Simulation summary

| Crystal | Space group | System | Method | Remark | Effective mass of electrons [m_e] |
|---|---|---|---|---|---|
| tetragonal Rb₂MnBr₂Cl₂ | I4/mmm, tetragonal | (1+1) SL | PBEsol | not the ground state; doubtful | 1.24 |